First-principles data

At the r2SCAN+rVV10//rev-vdW-DF2 level, the reaction Rh(hfac)(CO)2* → Rh(CO)2* + hfac* on Rh(211) precovered with 5.6 NH per nm² (1.78 nm² cell, hfac: hexafluoroacetylacetonate) (remark: the same calculation in rev-vdW-DF2 missed its lab check on clean surfaces' barriers; a lower path may have been missed; the slab's lower magnetic state isn't used; DFT didn't follow the whole path) shows a forward barrier Ea,fwd, referenced to the adsorbed reactant of 1.06 eV and a transition-state level on the energy profile, with the gas-phase reactant as zero of -2.29 eV.